DFT results

- NiWB2O7 (P1): r²SCAN+U (remark: the magnetic order is undecided) magnetic moment 0.18 μB per atom
- YTa6O12 (Imm2): DFT (r2SCAN) magnetic moment 0.00 μB per atom
- MgNi3O6 (Cmmm): DFT (r2SCAN) magnetic moment 0.00 μB per atom
- Tb4Sc3Se7 (R-3m): DFT (r2SCAN) (remark: 4f moments left out) magnetic moment 0.00 μB per atom